Calculated properties

According to DFT-r2SCAN, tetragonal Pt$_{8}$Ge (I4/mmm, no. 139) has a ΔH$_{f}$ of -0.09 eV atom⁻¹.